DFT results

compound & case & functional & remark & result \\
\hline
hydroxylated monoclinic HfO$_{2}$ ($\bar{1}$11) facet with 2.3 terminal OH and 2.3 μ-OH groups per nm² & C atom (in C3H7AlO; bonded to H, O and 2 C) of the adsorbed product of the step O-H* + O-AlMe(OiPr)* → (O)2Al(OiPr)* + CH4 (earlier: AlMe2(OiPr) monomer binds at O-H and loses Me as CH4), coverage 0.76 per nm² & PBEsol ΔSCF on r2SCAN+rVV10 geometries & not checked against measurements; the product may have lower forms & ΔE$_{B}$(C 1s) relative to C bound to H, O and 2 C in the free Me2Al(OiPr) molecule -0.47 eV \\
β-Si3N4(10-10) with 4.5 NH2 and 4.5 NH per nm² & C atom (bonded to 3 H and In; C-In 2.19 Å) of intact adsorbed InMe3, coverage 0.76 per nm² & HSE06 ΔSCF on r2SCAN+rVV10 geometries & not checked against measurements & C 1s binding energy shift with respect to C bound to 3 H and one In in gaseous trimethylindium -1.84 eV \\
bare GaAs (110) substrate & C atom (bonded to H, O and 2 C) of intact adsorbed iPrOH, coverage 0.74 per nm² & r2SCAN ΔSCF on r2SCAN+rVV10 geometries & not checked against measurements & ΔBE(C 1s) vs. gas-phase iPrOH C bonded to H, O and 2 C -0.26 eV; initial-state part of the C 1s shift (relative to C bonded to H, O and 2 C in gaseous iPrOH) 1.43 eV; final-state (screening) part of the C 1s shift (relative to C bonded to H, O and 2 C in gaseous iPrOH) -1.69 eV \\
α-cristobalite SiO$_{2}$(101) surface with 4.9 single silanol groups per nm² & C atom (in C10H16, which has no bond to the surface; bonded to 3 H and C; one of 5 alike) of reacted Sr(C5Me5)2 (split into C10H15Sr (on O) and C10H16 (with H from the slab, with no bond to the surface)), coverage 0.61 per nm² & r2SCAN ΔSCF on r2SCAN+rVV10 geometries & not checked against measurements; other products may be lower & core-level C 1s binding-energy shift (relative to C bonded to 3 H and C in gaseous Sr(C5Me5)2) 0.12 eV; initial-state part of the C 1s shift (relative to C bonded to 3 H and C in gaseous Sr(C5Me5)2) 0.51 eV; final-state (screening) part of the C 1s shift (relative to C bonded to 3 H and C in gaseous Sr(C5Me5)2) -0.39 eV \\
bare Mo(110) & C atom (in C10H9Ni; bonded to H and 2 C, and to 2 Mo of the surface) of reacted NiCp2 (split into C10H9Ni (on Mo) and H (on Mo)), coverage 0.89 per nm² & RPBE ΔSCF on r2SCAN+rVV10 geometries & not checked against measurements; other products may be lower & shift in C 1s core ionisation energy (binding energy plus adsorbate-free surface work function) relative to carbon attached to 4 H in CH$_{4}$ gas -2.39 eV \\
hydroxylated m-ZrO$_{2}$($\bar{1}$11) at a bridging OH coverage of 4.5 nm⁻² & C atom (bonded to H and 2 C; one of 4 alike) of intact adsorbed MgCp2, coverage 0.75 per nm² & r2SCAN ΔSCF on r2SCAN+rVV10 geometries & not checked against measurements; partly dissociated, with a bond stretched by over 18%; a bond of the surface opens & chemical shift of the C 1s binding energy against C with H, 2 C and Mg neighbours in magnesocene vapour -2.11 eV; initial-state term of the C 1s core-level shift versus C with H, 2 C and Mg neighbours in MgCp2 vapour -0.77 eV; ΔE$_{FS}$(C 1s) relative to C bonded to H, 2 C and Mg in gaseous Mg(C5H5)2 -1.34 eV \\
chlorinated α-Al2O3(0001), with 5.1 terminal Cl and 5.1 bridging OH per nm² & C atom (in C4H10AlO; bonded to 3 H and Al) of the adsorbed product of the step O-H* + AlMe2(OiPr) → O-AlMe(OiPr)* + CH4, coverage 0.73 per nm² & PBEsol ΔSCF on r2SCAN+rVV10 geometries & not checked against measurements; the product may have lower forms & ΔBE(C 1s) vs. C bonded to 3 H and Al in AlMe2(OiPr)(g) -0.08 eV \\
bare Cu(100) & C atom (in C5MoO5; bonded to O and Mo) of reacted Mo(CO)6 (split into C5MoO5 (on Cu) and CO (on Cu)), coverage 0.99 per nm² & PBEsol ΔSCF on r2SCAN+rVV10 geometries & not checked against measurements; other products may be lower; a charge-transfer final state, so the main line may lie higher & C 1s core-level shift (work function of the adsorbate-free surface added) with respect to C bound to O and Mo in gaseous molybdenum hexacarbonyl -2.54 eV \\
SiO2 on 4H-SiC(11-20) & C atom (bonded to 1 C at 1.56 Å and 3 Si at 1.92 to 1.95 Å; 1.7 Å from the defect's centre; 2.4 Å into the 4H-SiC from the interface) at a Si vacancy (charge +1; spin moment 1 μB; 3.8 Å into the 4H-SiC from the interface) in a stack & r2SCAN ΔSCF on HSE06 geometries & atoms' shifts narrowly missed their lab check; one small model of the interface; the mean of any spin-split line; atoms move off their sites & C 1s XPS chemical shift from the mean binding energy in the defect-free 4H-SiC interior 1.18 eV \\
4H-SiC & interstitial H paired with Al on the Si site ($\mathrm{H_{i}}$–$\mathrm{Al_{Si}}$), 4H polytype, charge 0, on the Si site with 4 C at 1.88 to 1.89 Å, atom: C with 3 Si at 1.85 to 1.87 Å and 1 Al at 1.90 Å, 1.9 Å from the defect & r2SCAN ΔSCF & such values missed their lab check & C 1s core-level shift relative to the same site in the perfect crystal -0.51 eV; C 1s core-level shift with respect to the site-averaged pristine bulk value -0.54 eV; initial-state contribution to the C 1s core-level shift relative to the same site in the perfect crystal -0.55 eV; final-state contribution to the C 1s core-level shift relative to the same site in the perfect crystal 0.04 eV \\
Ru(0001) with 1 ML of H in fcc sites & C atom (in C12H31MoN4, which has no bond to the surface; bonded to N and 3 C; one of 2 alike) of reacted Mo(NtBu)2(NMe2)2 (turned into C12H31MoN4 (with H from the slab, with no bond to the surface)), coverage 0.63 per nm² & RPBE ΔSCF on r2SCAN+rVV10 geometries & not checked against measurements; other products may be lower; the hole is probably overscreened in this small cell; a charge-transfer final state, so the main line may lie higher & core-level C 1s binding-energy shift (relative to C bonded to N and 3 C in gaseous Mo(NtBu)2(NMe2)2, after adding the adsorbate-free surface's work function) 0.66 eV \\
Ge(100)-(2×1), with one OH and one H on each dimer, and every OH on the same side of the row & C atom (in C9H21O3Ti; bonded to 3 H and C; one of 6 alike) of the adsorbed product of the step O-H* + Ti(OiPr)4 → O-Ti(OiPr)3* + iPrOH, coverage 0.78 per nm² & r2SCAN ΔSCF on r2SCAN+rVV10 geometries & not checked against measurements; the product may have lower forms & core-level C 1s binding-energy shift (relative to C bonded to 3 H and C in gaseous Ti(OiPr)4) -0.66 eV; initial-state part of the C 1s shift (relative to C bonded to 3 H and C in gaseous Ti(OiPr)4) 0.37 eV; final-state (screening) part of the C 1s shift (relative to C bonded to 3 H and C in gaseous Ti(OiPr)4) -1.03 eV \\